Computed values

r2SCAN run on a-InGaZnO₄ at a low density of 5.24 g/cm³, In atom (neighbours O at 2.06, 2.06, 2.21, 2.23 and 2.23 Å; nearest metal Zn at 3.14 Å; 5.02 Å from the defect) at an O vacancy (charge +1; the missing O was bonded to 2 Ga and 1 Zn; nearest metals Ga at 1.6 Å, Ga at 1.8 Å, Zn at 2.0 Å, Zn at 3.1 Å and Ga at 3.7 Å) (remark: not checked against measurements; a learned potential made the glass; this method's Ga and In couplings were 30 to 70% too small in two measured radicals; the isotropic part lacks core polarization; this form is never the stable one in HSE06) finished: isotropic ¹¹⁵In hyperfine coupling = 44.8 MHz, principal ¹¹⁵In hyperfine value (smallest in size) = 42.2 MHz, principal ¹¹⁵In hyperfine value (middle in size) = 42.7 MHz, principal ¹¹⁵In hyperfine value (largest in size) = 49.5 MHz